DFT results

crystal  symmetry  functional  mixing enthalpy with respect to I4/mmm Bi2O2Se and I4/mmm Bi2O2Te [meV atom⁻¹]
Bi8O8TeSe3  C2/m  r²SCAN+D4  5.998